Calculated properties

crystal & space group & system & method & remark & result \\
\hline
amorphous InGaZnO$_4$ bearing 6.9 OH groups per square nanometer & - & O atom (in Cl3HOTa; bonded to H and Ta) of the adsorbed product of the step O-TaCl4* + H2O → O-TaCl3(OH)* + HCl (earlier: TaCl5 binds at O-H and loses Cl as HCl), areal coverage of 0.86 per square nanometer & r2SCAN ΔSCF on r2SCAN+rVV10 geometries & not checked against measurements; one small patch, and a learned potential made the glass; the surface is metastable, as it has a lower form; the product may have lower forms & O 1s XPS peak shift in binding energy, referenced to O with 2 bonded H neighbours in H$_2$O vapour -2.91 eV; O 1s XPS shift due to initial-state effects, relative to O with 2 bonded H neighbors in H$_2$O vapor 0.36 eV; screening contribution to the O 1s binding energy shift with respect to O bound to 2 H atoms in gaseous H$_2$O -3.27 eV \\
amorphous SiO$_2$ bearing 4.1 OH groups per square nanometer & - & O atom (in a molecule with no bond to the surface; bonded to C and Si) of intact adsorbed SiPh(OMe)3, areal coverage of 0.69 per square nanometer & r2SCAN ΔSCF on r2SCAN+rVV10 geometries & not checked against measurements; one small patch, and a learned potential made the glass; the surface is metastable, as it has a lower form & core-level O 1s binding-energy shift (relative to O bonded to C and Si in gaseous SiPh(OMe)3) 0.18 eV; initial-state part of the O 1s shift (relative to O bonded to C and Si in gaseous SiPh(OMe)3) 0.79 eV; final-state (screening) part of the O 1s shift (relative to O bonded to C and Si in gaseous SiPh(OMe)3) -0.61 eV \\
SiO2 on Si0.75Ge0.25(001) strained to Si & - & O atom (bonded to 2 Si at 1.63 to 1.65 Å with an angle of 132°; 3.3 Å from the defect's centre; 1.8 Å into the amorphous SiO2 from the interface) at an O vacancy (charge 0; 0.3 Å into the Si0.75Ge0.25 from the interface) in a stack & r2SCAN ΔSCF on HSE06 geometries & atoms' shifts narrowly missed their lab check; one small model of the interface; the alloy is an ordered stand-in & O 1s binding energy shift with respect to the same atom without the defect 0.03 eV \\
(0001) surface of ruthenium with every fcc hollow occupied by one hydrogen atom & - & O atom (bonded to 3 Ru of the surface; accepting an H bond from O) of reacted O3 (split into H2O2 (with H2 from the slab, on Ru) and O (on Ru)), areal coverage of 0.99 per square nanometer & r2SCAN ΔSCF on r2SCAN+rVV10 geometries & not checked against measurements; other products may be lower & change in O 1s binding energy from that of O bonded to O in O$_3$ vapour, after adding the surface's pre-adsorption work function -6.93 eV; initial-state (IS) contribution to the O 1s core-electron binding energy (CEBE) shift from O bound to another O atom in gaseous O$_3$, corrected by adding the adsorbate-free substrate's work function -1.83 eV; final-state term of the O 1s CLS (ref. O bound to O in gas-phase O$_3$, adsorbate-free surface WF added) -5.10 eV \\
bixbyite In2O3 & Ia-3 & As on O's site, charge +1, atom: O with 1 As at 1.88 Å and 2 In at 2.20 to 2.21 Å, 1.9 Å from the defect & PBEsol ΔSCF on r2SCAN geometries & such values missed their lab check & O 1s XPS chemical shift relative to the defect-free host 1.07 eV \\
amorphous oxide with a metal composition of In:Ga:Zn = 10:1:1 & - & O atom (of a hydroxyl; neighbours In at 2.11 Å (which has 6 O), In at 2.14 Å (6 O); H at 0.983 Å; 0.98 Å from the defect) at interstitial H (charge -1; as a hydroxyl; nearest metals In at 2.6 Å, Ga at 2.7 Å, In at 2.7 Å, In at 3.1 Å and Zn at 3.2 Å) & r2SCAN ΔSCF & a learned potential made the glass; metals trap two of the electrons, and in HSE06 such forms are almost never as stable as charge +1; includes a lasting rearrangement of the glass; without the cell's charged background, about 0.2 eV higher per unit of positive charge & O 1s binding energy relative to the average for oxygen in the defect-free film 1.88 eV \\
amorphous oxide with a metal composition of In:Ga:Zn = 1:1:4 & - & O atom (neighbours Zn at 1.87 Å (which has 4 O), Zn at 1.94 Å (5 O), Zn at 2.03 Å (6 O), Ga at 2.04 Å (5 O)), defect-free, melt-quenched sample 3 & r2SCAN ΔSCF & not checked against measurements; a learned potential made the glass & O 1s binding energy relative to the average for oxygen in the defect-free film -0.37 eV \\
ordered Hf$_{0.5}$Zr$_{0.5}$O$_2$ & #7 & O–O complex (O$_{\mathrm{i}}$–O$_{\mathrm{i}}$), polar orthorhombic phase, Hf and Zr in alternate (001) planes, charge +2, on the O site with 2 Hf at 2.04 to 2.13 Å and 1 Zr at 2.17 Å and the O site with 2 Zr at 2.04 to 2.16 Å and 1 Hf at 2.13 Å, atom: O with 1 O at 1.47 Å, 1 Hf at 2.04 Å and 1 Zr at 2.19 Å, part of the defect & HSE06 ΔSCF on r2SCAN geometries & such values missed their lab check & O 1s core-level shift with respect to the site-averaged pristine bulk value 2.84 eV \\